Computed values

We ran ωB97M-V/SMD//B3LYP-D4 on water-induced Si-C bond scission in the SiF3-CH2SiH3 cluster model of SiC or SiCO in aqueous solution (3 further explicit waters, in pure water, associative path) (remark: this method missed its lab check) and found that its Gibbs energy barrier at 25 °C (largest rise from the reactants or any minimum reached first) is 150.2 kJ/mol and its log10 of the Eyring rate per bond in s⁻¹ (25 °C, in pure water) is -13.5.
We ran HSE06 + Boltzmann transport with a constant mean free path on Cu3Au-type ScPt3 (r2SCAN structure) (remark: the same calculation in r2SCAN missed its lab check) and found that its ordinary weak-field Hall coefficient at 295 K (negative if electron-like) is 3.44 ×10⁻¹⁰ m³/C.
We ran PBEsol + a wind-force scattering model on a single Si self-diffusion hop by the vacancy mechanism in rhodium silicide [Pnma, no. 62] (3.09 Å jump with fractional vector 0, -1, 0) (remark: the same calculation in r2SCAN missed its lab check; may be far off, as the crystal has few carriers; its sign is often wrong in transition metals; the jump passes through an intermediate minimum) and found that its electron-wind coefficient K, the wind's effective charge times the resistivity (negative if pushed along the electron flow) (current along the jump) is 63 μΩ cm.
We ran r²SCAN+rVV10 + harmonic transition-state theory on rescaled r²SCAN geometries and vibrations on H migration by the interstitial mechanism in OsAl [Pm-3m] (no tunneling) (remark: not checked against measurements) and found that its log10 of the diffusivity in m²/s (100 °C) is -9.5, its log10 of the diffusivity in m²/s (400 °C) is -8.2, its log10 of the diffusivity in m²/s (800 °C) is -7.6, its activation energy of diffusion (Arrhenius slope at 400 °C) is 0.22 eV and its log10 of the diffusion prefactor D0 in m²/s (400 °C) is -6.5.
We ran TASK on r²SCAN geometries on In2O3 (space group Ia-3) with 6.25% of the In atoms replaced by Mo (1.9×10²¹ cm⁻³) (periodic array of neutral dopants, site beside 6 O, at the undoped r2SCAN lattice, site symmetry -3, no spin-orbit coupling) (remark: not checked against measurements; another form is close in energy, and other methods may prefer it; one dopant per cell can't show mixed charge states) and found that its number of free carriers per dopant in the host's bands is 0.00.
When a MoS2 monolayer on a polar α-In2Se3 monolayer (√7×√7 on 2×2 cells, rotated by 19°, the polar layer strained to fit, the polar layer's dipole away from MoS2, which lies on its sixfold side) is calculated with rev-vdW-DF2 (remark: not checked against measurements), the valence band edge of MoS2 relative to the vacuum below the polar layer is -5.156 eV, the conduction band offset (MoS2's edge minus the polar layer's) is 1.349 eV and the conduction band edge of MoS2 relative to the vacuum below the polar layer is -3.405 eV.
We ran DD-PBE0 on HSE06 geometries on O_N in sinoite (disilicon dinitride oxide) (charge -2, spin 1/2, about C1 symmetry) (remark: this charge is never the stable one) and found that its net spin on all the N atoms is 0.17 electrons, its net spin on all the O atoms is 0.13 electrons and its net spin on all the Si atoms is 0.69 electrons.
When wurtzite-type AlN with lanthanum substituted on 8.33% of the cation sites ((0001) film at +3% biaxial strain, one quasi-random Al44La4N48 cell) is calculated with r²SCAN (remark: not checked against measurements), the longitudinal sound speed along c at open circuit is 9.28 km/s.